DFT results

Ge(111) terminated with 1 ML H (one per top Ge atom) and carrying an extra 3.2 H/nm², removal of one surface atom as GeH4(g), 1.25 nm² cell
functional: HSE06//r2SCAN+rVV10
remark: not checked against measurements; a rebuilt layer, which a real surface needn't reach; an upper bound
ΔE_removal at the most favorable site found, with any ligands drawn from the surface: 1.35 eV

Si(111)-(2×2) with adatoms and rest atoms, originally bare, with an adsorbed HF density of 3.9 nm⁻², removal of one surface atom as SiF2(g), 1.53 nm² cell
functional: HSE06//r2SCAN+rVV10
remark: not checked against measurements; a rebuilt layer, which a real surface needn't reach; an upper bound
ΔE_removal at the most favorable site found, with any ligands drawn from the surface: 2.24 eV

Cl-for-H exchanged 4H-SiC(000-1) (9.2 per nm²) starting from one H on every top C, removal of one surface atom as CCl4(g), 0.98 nm² cell
functional: rev-vdW-DF2//r2SCAN+rVV10
remark: not checked against measurements; a rebuilt layer, which a real surface needn't reach; an upper bound; on the hexagonally stacked one of this polytype's two terraces
ΔE_removal at the most favorable site found, with any ligands drawn from the surface: 10.79 eV

diamond(100)-(2×1), with one H on each dimer atom, after replacing 4.0 H per nm² by F, removal of one surface atom as CF2(g), 1.01 nm² cell
functional: HSE06//r2SCAN+rVV10
remark: not checked against measurements; an upper bound
ΔE_removal at the most favorable site found, with any ligands drawn from the surface: 9.07 eV